Calculated properties

Crystal, Symmetry, System, Method, Computed smallest direct gap [eV], experimental value
yttria, P-42_1c, (110) in-plane biaxial strain of +1.6%, HSE06@PBE, 4.937, unstrained Y2O3 (Ia-3): band gap = 5.6 eV (approximate)
ferruccite (sodium fluoroborate), -, (100) in-plane biaxial strain of -0.5%, HSE06@PBE, 10.61, -